Pd$_3$Zn [I4/mmm, #139] by r²SCAN => ε$_2$^inter(0.5 eV) 67, ε$_2$^inter(0.75 eV) 38, ε$_2$^inter(1 eV) 32, ε$_2$^inter(1.25 eV) 29, ε$_2$^inter(1.5 eV) 27, ε$_2$^inter(2 eV) 23
NbCuAl [Amm2, #38] by r²SCAN => plasma frequency 2.29 eV, root-mean-square Fermi velocity 2.47 ×10⁵ m/s, interconnect figure of merit ρλ 27.3 ×10⁻¹⁶ Ω m², min. plasma freq. 1.86 eV, largest principal plasma frequency 2.89 eV, ρλ product along the best axis 19.7 ×10⁻¹⁶ Ω m²
CrTa$_2$O$_5$N [P1, #1] by r²SCAN+U => ⟨V$_{Bader}$⟩(Cr) 7.9 Å3, ⟨V$_{Bader}$⟩(Ta) 9.2 Å3, ⟨V$_{Bader}$⟩(O) 12.3 Å3, ⟨V$_{Bader}$⟩(N) 13.1 Å3
Fr$_2$VSe$_2$S [C2/m, #12] by r²SCAN+rVV10 => number of electrons in occupied 3d states per V atom 3.8, VBM-referenced center of mass of the occupied V 3d partial DOS -2.31 eV, number of electrons in occupied 4p states per Se atom 4.9, VBM-referenced center of mass of the occupied Se 4p partial DOS -2.06 eV, number of electrons in occupied 3p states per S atom 4.7, VBM-referenced center of mass of the occupied S 3p partial DOS -3.27 eV